{"formula": "strontium gallium silicide (Sr₅Ga₅Si)", "sg": "P6̄m2", "xc": "PET-MAD-S 1.6 (machine-learned potential)", "remark": "without LO-TO splitting", "top optical phonon [cm⁻¹]": 207}